Compound  Symmetry  System  Method  Remark  Result
β-Si₃N₄(0001) with 6.0 surface NH₂ and 6.0 surface NH species per square nanometre  -  reaction N-H* + Hf(NEtMe)4 → N-Hf(NEtMe)3* + HNEtMe (first ligand exchange), surface supercell of 1.50 nm²  r2SCAN+rVV10  -  transition-state interatomic distance of the H–N bond made in the reaction 1.28 Å; transition-state interatomic distance of the Hf–N bond made in the reaction 2.39 Å; R(N-H) in the transition-state geometry, bond broken 1.34 Å; R(Hf-N) in the transition-state geometry, bond broken 2.22 Å; lower-bound estimate of the transition structure's imaginary frequency 1232 cm⁻¹
beta-Ga2O3  C2/m  Li on Ga's site next to N on O's site, charge 0, at a 6-fold site of Ga and a 3-fold site of O, C1 symmetry  RPBE at r2SCAN's lattice  -  N–O bond length at the defect 1.376 Å; average Li–O bond length over 2 bonds to the defect Li 1.944 Å
Si(001)-2×1 with all other surface sites capped by H  -  band of the antisymmetric deformation of SiH3 bonded to Ge (2 modes per cell) at the reacting site after the step SiH3CH3(g) → SiH3* + CH3* (at the two atoms of one dimer (bare Ge and bare Ge)), simulation cell of 2.4 nm²  rev-vdW-DF2  the product may have lower forms  intensity-weighted mean harmonic frequency 906 cm⁻¹
Ru in place of one Ti atom 4.7 Å below the Si-terminated C54-TiSi2(111) surface  -  axes a < b < c  RPBE on rescaled rev-vdW-DF2 geometries  the same calculation in rev-vdW-DF2 missed its lab check on pure metals; the clean surface is partly reconstructed  substitution energy of Ru for Ti relative to bulk Ru and bulk Ti 0.60 eV